Calculated properties

copper (Fm-3m), cleavage through a sheet of Ag on Cu sites in the (111) plane, Ag coverage 6.03 atoms nm⁻² or 1 per 3 primitive 1×1 cells, no net cell charge, cleavage through a 2.06 Å interlayer gap by r²SCAN => decohesion energy without relaxation at a separation of 0.25 Å beyond the equilibrium interplanar spacing 0.246 J/m^2, decohesion energy without relaxation at a separation of 0.45 Å beyond the equilibrium interplanar spacing 0.607 J/m^2, decohesion energy without relaxation at a separation of 0.65 Å beyond the equilibrium interplanar spacing 0.983 J/m^2, decohesion energy without relaxation at a separation of 0.9 Å beyond the equilibrium interplanar spacing 1.402 J/m^2, decohesion energy without relaxation at a separation of 1.4 Å beyond the equilibrium interplanar spacing 2.009 J/m^2, decohesion energy without relaxation at a separation of 2.2 Å beyond the equilibrium interplanar spacing 2.495 J/m^2
iridium (Fm-3m), cleavage through a sheet of Hf on Ir sites in the (111) plane, Hf coverage 3.91 atoms nm⁻² or 1 per 4 primitive 1×1 cells, no net cell charge, cleavage through a 2.22 Å interlayer gap by r²SCAN => unrelaxed W_sep at large separation 5.229 J/m^2